Al6As5Sb (R3), neutral Sb interstitial, 48-atom cell by r2SCAN+D3(BJ) → theoretical width of the largest electronic gap close to EF 0.744 eV, theoretical HOMO-LUMO energy gap ΔEHL 0.350 eV
monoclinic zinc diarsenide, mercury on the zinc site (site 2 of 2), on 1 of 16 sublattice sites by PBE0 → theoretical width of the largest electronic gap close to EF 1.594 eV, theoretical HOMO-LUMO energy gap ΔEHL 1.594 eV [observed: undoped ZnAs2 (P21/c): band gap = 0.92 eV]
tetragonal K2TeBr4I2 (I4/m, No. 87), neutral iodine-on-tellurium antisite, cell size N_atoms = 36 by hybrid DFT (HSE06) → theoretical width of the largest electronic gap close to EF 1.026 eV, theoretical HOMO-LUMO energy gap ΔEHL 1.026 eV, total magnetic moment per cell 1 μ_B, highest spin moment of any atom 0.275 μ_B
rhombohedral Ba2PbB6O12 (R-3, No. 148), neutral oxygen vacancy defect (next to 1 B), cell size N_atoms = 42 by hybrid DFT (HSE06) → theoretical width of the largest electronic gap close to EF 3.464 eV, theoretical HOMO-LUMO energy gap ΔEHL 3.464 eV